Calculated properties

a-InGaZnO (In:Ga:Zn = 1:3:2), Zn atom (bonded to 4 O; 3.88 Å from the defect) at interstitial H (charge -1; as a hydroxyl; nearest metals Zn at 2.5 Å, In at 2.7 Å, Ga at 2.8 Å, In at 2.8 Å and In at 3.0 Å) | r2SCAN (remark: such values missed their lab check; a learned potential made the glass; metals trap two of the electrons, and in HSE06 such forms are almost never as stable as charge +1; includes a lasting rearrangement of the glass) | ⁶⁷Zn quadrupole coupling constant (C_Q): 16.9 MHz | electric field gradient asymmetry parameter: 0.74
diamond-cubic germanium (Fd-3m, cubic), substitutional tantalum, charge -1, 2 unpaired electrons, no free-carrier scattering, 1e20 defects/cm³ | r²SCAN + T-matrix and Boltzmann transport (remark: this method missed its lab check on dopants that give free carriers; leaves out scattering by the defect's spin or reorientation) | average inverse phonon lifetime due to defects at 0.5 THz: 0.090 ns⁻¹ | average inverse phonon lifetime due to defects at 1 THz: 1.8 ns⁻¹ | average inverse phonon lifetime due to defects at 1.5 THz: 21 ns⁻¹ | average inverse phonon lifetime due to defects at 2 THz: 170 ns⁻¹ | average inverse phonon lifetime due to defects at 3 THz: 71 ns⁻¹ | average inverse phonon lifetime due to defects at 4 THz: 16 ns⁻¹
α-quartz germanium oxide (P3_121, trigonal), substitutional boron impurity at the oxygen site | HSE06 | shortest B–O separation, defect charge +3: 1.32 angstrom | off-centre displacement of the B atom at charge +3: 2.89 angstrom | shortest B–O separation, defect charge +1: 1.31 angstrom | off-centre displacement of the B atom at charge +1: 2.52 angstrom | shortest B–O separation, defect charge -1: 1.29 angstrom | off-centre displacement of the B atom at charge -1: 0.27 angstrom
gaseous SiF2(OMe), name: difluoro(methoxo)silicon | PBE0-D3(BJ)//ωB97X-D3(BJ) (remark: not checked against measurements) | vertical IP: 9.46 eV | AIE: 7.98 eV | EA (vertical): 1.07 eV | adiabatic electron affinity: 1.92 eV | anion vertical detachment energy: 2.81 eV
otherwise H-covered Si(001)-2×1 with rebonded SB steps, reaction Si3H8(g) → SiH(SiH3)2* + H* (dissociative adsorption) at the two atoms of the upper terrace's last dimer (bare Si and bare Si), 4.73 nm² cell | transition-state theory on HSE06-D3(BJ)//r²SCAN+rVV10 with a ωB97M-V cluster correction (remark: r2SCAN+rVV10 missed its lab check on barriers) | log10 of the gas-surface reaction rate in s⁻¹ per free site at a reactant gas pressure of 1 Torr and 400 °C: 2.3 | log10 of the gas-surface reaction rate in s⁻¹ per free site at a reactant gas pressure of 1 Torr and 600 °C: 1.9 | log10 of the gas-surface reaction rate in s⁻¹ per free site at a reactant gas pressure of 1 Torr and 800 °C: 1.8 | log10 of the gas-surface reaction rate in s⁻¹ per free site at a reactant gas pressure of 1 Torr and 1000 °C: 1.7 | log10 of the rate coefficient in s⁻¹ for crossing the barrier out of the adsorbed state at 400 °C: 9.9 | log10 of the rate coefficient in s⁻¹ for crossing the barrier out of the adsorbed state at 600 °C: 10.4
CH3Br adsorbed on Al/Sc-terminated Al3Sc(111) | optB88-vdW//rev-vdW-DF2 (remark: the same calculation in rev-vdW-DF2 missed its lab check on binding energies) | ΔG of adsorption at 200 °C and a pressure of 10 Pa, harmonic adsorbate model: 0.39 eV | ΔG of adsorption at 300 °C and a pressure of 10 Pa, harmonic adsorbate model: 0.60 eV | ΔG of adsorption at 400 °C and a pressure of 10 Pa, harmonic adsorbate model: 0.81 eV
wz-ZnO:Li,Sc with 25% Li and 25% Sc as percentages of all cation sites, stress-free, one quasi-random Zn24Li12Sc12O48 cell, single domain | PBEsol (remark: the same calculation in r2SCAN+rVV10 missed its lab check) | d33,f of a substrate-clamped film along the c axis: 27.14 pm/V
P21/c monoclinic phase of Hf0.5Zr0.5O2 with Mg dopants at 6.25% of cation sites and charge-neutralizing O vacancies at 3.12% of sites, clamped to the polar phase's (001) plane at -2% biaxial strain, in its own lowest orientation, one quasi-random Hf15Zr15Mg2O62 cell | r2SCAN (remark: not checked against measurements) | direction-averaged clamped-strain static permittivity: 17.3 | static permittivity normal to the film at fixed strain, with its long axis along the film's normal and its twofold axis in the film's plane: 15.5 | ⟨ε_∞⟩: 4.58 | smallest principal static relative permittivity, strain-clamped: 15.2 | intermediate principal clamped static permittivity ε^S: 18.2 | largest principal static ε_r at constant strain: 18.4
amorphous HfO2 with 6.7 OH per 100 Å² of surface, 1-hexyne adsorbed, 1.19 nm² cell, gas at 10 Pa | transition-state theory on ωB97M-V//r²SCAN+rVV10 (remark: not checked against measurements; one patch of a glass that a learned potential made) | log10(θ) at adsorption-desorption equilibrium for the intact molecule, 250 °C, reactions ignored: -3.6
gaseous AlCl(NHMe), name: chloro(methylamido)aluminium | PBE0-D3(BJ)//ωB97X-D3(BJ) (remark: not checked against measurements) | vertical IP: 8.25 eV | AIE: 7.28 eV | EA (vertical): 1.15 eV | adiabatic electron affinity: 1.62 eV | anion vertical detachment energy: 2.08 eV
clean (110) facet of Mo, reaction [C3H5O]* + MoCl5 → Cl* + [C3H5O]MoCl4* at a full inhibitor layer of acetone (bound by acetone → C3H5O* + ½ H2; 4.6 per nm²), 1.54 nm² cell | rev-vdW-DF2//r²SCAN+rVV10 (remark: not checked against measurements; the top may be a constrained point on the way into the layer) | saddle-point energy relative to the isolated reactants: -1.13 eV
wurtzite Al0.83Sc0.17N with 16.7% Ga on the cation sublattice, stress-free, one quasi-random Al32Sc8Ga8N48 cell, single domain | LDA (remark: not checked against measurements) | stiffness coefficient C11: 339 GPa | stiffness coefficient C12: 150 GPa | stiffness coefficient C13: 128 GPa | stiffness coefficient C33: 286 GPa | stiffness coefficient C44: 99 GPa
Zr on a Ni site at the Σ9 (221)[1-10] symmetric tilt grain boundary of CsCl-structured NiAl, one solute atom per 0.74 nm² | r2SCAN (remark: not checked against measurements; a lower, rearranged form isn't counted) | solute segregation energy to the energetically preferred site from a substitutional site in bulk NiAl (negative if bound): -1.63 eV
a-InGaZnO (In:Ga:Zn = 3:1:1), O atom (bonded to 2 In, 1 Ga and 1 Zn; 3.92 Å from the defect) at an O vacancy holding one H (charge -1; as H on metal; the missing O was bonded to 3 In; nearest metals In at 1.8 Å, In at 1.9 Å, In at 2.1 Å, Ga at 3.5 Å and In at 3.7 Å) | r2SCAN (remark: such values missed their lab check; a learned potential made the glass; it may ionize in a larger cell; metals trap two of the electrons, and in HSE06 such forms are almost never as stable as charge +1; the sign means little, as η is near 1) | C_Q(¹⁷O): -1.79 MHz | electric field gradient asymmetry parameter: 0.98
clean (0001) facet of Co, reaction Hf(NMe2)4 → Hf(NMe2)3* + NMe2* (Hf(NMe2)4 = tetrakis(dimethylamido)hafnium) at a full inhibitor layer of butanethiol (bound by BuSH → C4H9S* + ½ H2; 6.1 per nm²), 1.47 nm² cell, gas at 10 Pa | transition-state theory on rev-vdW-DF2//r²SCAN+rVV10 (remark: not checked against measurements; a structure isn't fully relaxed; a surface atom is drawn up, over an unknown barrier; an inhibitor lifts off the surface, over an unknown barrier; from a constrained structure, not a true saddle; includes a rearrangement of the surface; the final products' energy is unknown; the inhibitors move aside, over an unknown barrier; with estimated vibrations) | log10 of the net rate per site in s⁻¹ at 150 °C, for this reaction in the absence of competing ones: -56.6 | log10 of the net rate per site in s⁻¹ at 250 °C, for this reaction in the absence of competing ones: -46.9 | log10 of the net rate per site in s⁻¹ at 350 °C, for this reaction in the absence of competing ones: -40.2
4H-carborundum, substitutional arsenic impurity at the silicon site neighboring a missing silicon atom, 4H polytype, charge -1, spin 1, on the quasi-cubic site of Si and the quasi-cubic site of Si, about C1 symmetry, nucleus: Si with 4 C at 1.83 to 1.90 Å, 1.83 Å from the atom with the most spin, the lower in isotropic coupling's size of 2 such | HSE06 (remark: the isotropic part lacks core polarization) | ²⁹Si HFC A_xx (principal value of smallest magnitude): 15.9 MHz | ²⁹Si hyperfine parameter A_2 (principal values ordered by magnitude): 16.0 MHz | largest-magnitude principal component of A(²⁹Si): 16.7 MHz
Ta3N5 (tritantalum pentanitride) (Cmcm, orthorhombic), substitutional aluminum impurity at the tantalum site, on the 8f site with 6 N neighbours at a mean 2.09 Å | r2SCAN | shortest Al–N separation, defect charge +2: 1.87 angstrom | off-centre displacement of the Al atom at charge +2: 0.60 angstrom
bare Cu(111), reaction SiMe3(NHSiMe3) → SiMe3* + NHSiMe3* (SiMe3(NHSiMe3) = hexamethyldisilazane), 0.88 nm² cell | RPBE//r²SCAN+rVV10 (remark: r2SCAN+rVV10 missed its lab check on barriers; crowded by its periodic images) | energy barrier with respect to the adsorbed state: 2.58 eV | saddle-point energy relative to the isolated reactants: 3.15 eV
a Si dangling bond (backed by two Si and one O) near the interface of Al2O3 on Si(001), 0.6 Å into the Si from interface 1, the upper (001) face of Si against Al2O3, total charge 0, reaction: Si• + HCl → Si-Cl + H | LC-ωPBE (remark: one path at one site in one model; the released atom ends up bonded, not free; the products have a lower arrangement; not checked against measurements) | E_FS − E(DB⁰) − E(HCl, gas): 0.67 eV
gaseous ReBr5, name: rhenium pentabromide | ωB97M-V//ωB97X-D3(BJ) (remark: not checked against measurements) | EA (vertical): 3.55 eV
lone tin atom on a free-standing one-layer 1H-WS2 membrane with one missing S atom in the top face, where it lands from below | r²SCAN+rVV10 (remark: this method missed its lab check) | out-of-plane position relative to the sheet center plane: -3.70 angstrom
gas-phase dissociative ionization e⁻ + SiH2(NCMe) → SiH(NCMe) + H⁺ + 2 e⁻, NCMe: acetonitrile | ωB97M-V//ωB97X-D3(BJ) (remark: not checked against measurements) | thermodynamic threshold energy at 0 K: 16.62 eV
SiCl2I2(ads) → SiClI2(ads) + Cl(ads) on Si-terminated PtSi(011) (axes b < a < c) | RPBE//rev-vdW-DF2 (remark: further bonds break past the saddle) | transition-state level on the energy profile, with the gas-phase reactant as zero: 0.85 eV
tetragonal polymorph of ZrO2 (P42/nmc) with germanium replacing 3.12% of the host cations, stress-free, one quasi-random Zr31GeO64 cell | r²SCAN+rVV10 (remark: not checked against measurements) | K_VRH: 193 GPa | VRH shear modulus: 74 GPa
substitutional Al on the Hf site paired with one oxygen vacancy at the head-to-tail 90° (011) domain wall in Pca2₁ Hf0.5Zr0.5O2, a twin that exchanges b and c, by the operation (a,c,b), cations ordered in planes that alternate along a, charge +1, defect at (0, 0, 0) and (0.25, -0.25, -0.25) of the non-polar parent's cell, 3-fold O site, one defect per 75 Å² of wall | HSE06 on r²SCAN+rVV10 geometries (remark: not checked against measurements; the periodic cell distorts the wall's potential step; uncorrected for its images' field, which can attract the wall) | magnitude of the defect energy difference between the two domains: 0.000 eV
hydroxylated MgO(111) with 13.1 bridging OH per nm², reaction O-H* + Hf(NMe2)4 → O-Hf(NMe2)3* + HNMe2 (first ligand exchange), 0.91 nm² cell | ωB97M-V//r²SCAN+rVV10 (remark: not checked against measurements; includes a rearrangement after desorption) | energy needed to release the adsorbed product into the gas phase: -0.06 eV
wz-AlN:Mg,Ta with 8.33% Mg and 4.17% Ta as percentages of all cation sites, stress-free, one quasi-random Al42Mg4Ta2N48 cell | LDA (remark: the same calculation in r2SCAN+rVV10 missed its lab check) | ε_∞ perpendicular to c: 4.67 | ε_∞ parallel to c: 4.93
2H-aluminium nitride, substitutional calcium impurity at the aluminum site neighboring a missing aluminum atom, in the lowest form on its migration path | PBEsol (remark: the pair may not be bound; not checked against measurements) | relaxation volume for q = -4, E_F at the VBM: 17.6 Å³ | relaxation volume ΔV_rel of the -4 charge state, Fermi energy at the conduction band edge: -8.8 Å³
isolated neutral N–Tl diatomic system, lowest electronic state found, spin-unrestricted | scalar-relativistic r²SCAN | twice the total spin projection (2S_z) at 0.2 Å: 0.00 | twice the total spin projection (2S_z) at 0.25 Å: 0.00 | twice the total spin projection (2S_z) at 0.3 Å: 0.00 | twice the total spin projection (2S_z) at 0.35 Å: 0.00 | twice the total spin projection (2S_z) at 0.4 Å: 0.00 | twice the total spin projection (2S_z) at 0.45 Å: 0.00
tetragonal P42/nmc HfO2 with Lu and Ta substituting 3.12% and 3.12% of the cations, respectively, stress-free, one quasi-random Hf30LuTaO64 cell | LDA (remark: not checked against measurements; the cell is held, and may deform if free) | ⟨ε_∞⟩: 5.23
gas-phase dissociative ionization e⁻ + MnMe(CO)2 → Mn(CO)2 + CH3⁺ + 2 e⁻ | CCSD(T)//ωB97X-D3(BJ) (remark: not checked against measurements; spin-contaminated) | thermodynamic threshold energy at 0 K: 12.04 eV
InGaZnO4 (indium gallium zinc oxide) (P2/m, monoclinic), zinc-on-gallium antisite defect neighboring a hydrogen interstitial defect, Ga and Zn ordered in rows, charge 0, atom: Zn with 5 O at 1.94 to 2.17 Å, part of the defect | r²SCAN ΔSCF (remark: such values missed their lab check, which had only other elements) | ΔE_B(Zn 2p) relative to the perfect crystal: 0.08 eV | initial-state Zn 2p binding-energy shift with respect to the pristine crystal: 0.07 eV | final-state term of the Zn 2p CLS (referenced to the defect-free bulk): 0.01 eV